formula	space group	functional	remark	net magnetization [μB/atom]
K9SrMo5ReO24	P1	HSE06 hybrid DFT	-	0.0
MnHfTi4N5	P4/nmm	DFT (PBEsol)	the magnetic order is undecided	0.0
Au4ZrO4	C2/c	r2SCAN meta-GGA	-	0.0
monoclinic Zr7CN8	C2/m	r2SCAN meta-GGA	-	0.0
LaTaTcO6	F-43m	r²SCANh	-	0.0
orthorhombic Mn3FeGe3	Pmma	r2SCAN meta-GGA	-	1.7
trigonal Pt2TeSe4	P31m	r²SCAN+rVV10	-	0.0
tetragonal Sr2Zn2SiN4	I-42m	r2SCAN meta-GGA	-	0.0
Co2NiCu5	R-3m	r2SCAN meta-GGA	the magnetic order is undecided	0.5
ZrFeCo4Al2	I41/amd	r2SCAN meta-GGA	-	0.8
hexagonal Pd2Te	P-62m	r2SCAN meta-GGA	-	0.0
monoclinic Na4CdFe2SnO8	C2/m	r2SCAN meta-GGA	-	0.0